- CaMgHg2Zn3S7 [Cm]: MACE-MPA-0 (machine-learned potential) polycrystalline transverse sound velocity 1.948 km s⁻¹, elastic Debye temperature θD 226.5 K
- rhombohedral HgSiO3 [R-3c, no. 167]: r2SCAN meta-GGA hole effective mass (harmonic mean over directions) 2.364 m₀, optical transition energy (median) 10.07 eV
- Ti4IrRh [P4/mmm], neutral Rh-on-Ir antisite, 24-atom cell, from the pure elements: PET-OMat-S (machine-learned potential) formation energy E_f 0.26 eV
- orthorhombic Rb2AsH [Cmcm, no. 63], Sr on the Rb site (SrRb), 1-in-16 replacement: DFT (PBEsol) (remark: doubtful: the moment doesn't fit the electron count, so bands are partly filled on this k-mesh) cell spin magnetic moment 0.750 μB, largest single-site spin moment (m_max) 0.016 μB